DFT results

(0 1 0) BCdNaSe3 surface (Cc)
functional: r²SCAN+rVV10
surface energy: 0.5 J/m2